Simulation summary

At the ωB97M-V without VV10//ωB97X-D3(BJ) level, gaseous RhOBr2 (name: dibromooxorhodium) shows a molecular dipole moment of 0.28 D.
According to scalar-relativistic r2SCAN, a pair of neutral Cr and Co atoms in vacuum (lowest state found, a positive value means Co is the positive end of the dipole) has a dipole moment at a separation of 1.8 Å of -1.10 D and a dipole moment at a separation of 2 Å of -1.25 D.
At the PBE0-D3(BJ) level, gaseous Mo(iPrCp)2H2 shows a dipole moment μ of 1.00 D, a HOMO level of -4.84 eV, a calculated HOMO-LUMO energy gap of 4.55 eV, a zero-point energy (ZPE) of 930.6 kJ mol⁻¹, a S°_298 of 550 J/(mol K) and a harmonic vibrational frequency of the most intense IR band of 3126 cm^-1.
According to scalar-relativistic r2SCAN, a pair of neutral Na and Ca atoms in vacuum (lowest state found, a positive value means Ca is the positive end of the dipole) has a dipole moment at a separation of 0.4 Å of 0.34 D, a dipole moment at a separation of 0.45 Å of 0.16 D, a dipole moment at a separation of 0.5 Å of 0.30 D, a dipole moment at a separation of 0.6 Å of 0.49 D, a dipole moment at a separation of 0.7 Å of 1.09 D and a dipole moment at a separation of 0.8 Å of 2.76 D.
At the scalar-relativistic r2SCAN level, a pair of neutral Se and Xe atoms in vacuum (lowest state found, a positive value means Xe is the positive end of the dipole) shows a dipole moment at a separation of 3.5 Å of 0.61 D.
At the ωB97M-V without VV10//ωB97X-D3(BJ) level, gaseous NiCpF (name: (cyclopentadienyl)fluoronickel) shows a molecular dipole moment of 3.69 D.
At the scalar-relativistic r2SCAN level, a pair of neutral Rh and Ta atoms in vacuum (lowest state found, a positive value means Ta is the positive end of the dipole) shows a dipole moment at a separation of 0.8 Å of 0.77 D, a dipole moment at a separation of 0.9 Å of 2.12 D, a dipole moment at a separation of 1 Å of 1.73 D, a dipole moment at a separation of 1.1 Å of 1.50 D, a dipole moment at a separation of 1.2 Å of 1.21 D and a dipole moment at a separation of 1.3 Å of 0.59 D.
According to scalar-relativistic r2SCAN, a pair of neutral K and Cu atoms in vacuum (lowest state found, a positive value means Cu is the positive end of the dipole) has a dipole moment at a separation of 0.2 Å of 0.86 D, a dipole moment at a separation of 0.25 Å of -4.47 D, a dipole moment at a separation of 0.3 Å of -4.65 D, a dipole moment at a separation of 0.35 Å of -4.88 D, a dipole moment at a separation of 0.4 Å of -2.29 D and a dipole moment at a separation of 0.45 Å of -3.23 D.
At the ωB97X-D3(BJ) level, gaseous MoH(O)(BH2O)Br2 shows a molecular dipole moment of 1.43 D.
At the ωB97M-V without VV10//ωB97X-D3(BJ) level, gaseous CF2=C=CF2 (name: tetrafluoroallene) shows a molecular dipole moment of 0.00 D and a mean electronic polarisability at zero frequency of 6.42 Å^3.
At the scalar-relativistic r2SCAN level, a pair of neutral Cr and As atoms in vacuum (lowest state found, a positive value means As is the positive end of the dipole) shows a dipole moment at a separation of 1.2 Å of 0.53 D, a dipole moment at a separation of 1.3 Å of -0.11 D, a dipole moment at a separation of 1.4 Å of -0.99 D, a dipole moment at a separation of 1.5 Å of -1.72 D, a dipole moment at a separation of 1.6 Å of -2.28 D and a dipole moment at a separation of 1.8 Å of -3.07 D.
At the scalar-relativistic r2SCAN level, a pair of neutral Co and W atoms in vacuum (lowest state found, a positive value means W is the positive end of the dipole) shows a dipole moment at a separation of 0.7 Å of 2.19 D, a dipole moment at a separation of 0.8 Å of 1.30 D, a dipole moment at a separation of 0.9 Å of 1.33 D, a dipole moment at a separation of 1 Å of 1.32 D, a dipole moment at a separation of 1.1 Å of 1.05 D and a dipole moment at a separation of 1.2 Å of 0.62 D.